Computed values

Calculations on PbSiP2 (P3m1) ((0001)-plane biaxial strain: +1.6%) with PBE+D3(BJ) yield a total energy per atom referenced to zero strain of 5.015 meV/atom and a mean biaxial stress (tension positive) of 1.949 GPa.

With DFT-PBEsol, we obtain for ordered Ga0.8Al0.2As (I-4) a theoretical density of 4.964 g/cc, a mean nearest-neighbor separation of 2.454 Å, a cell length a of 8.962 Å, a cell parameter along the c axis of 5.668 Å and an avg. NN distance at the As site (4 neighbors) of 2.454 Å.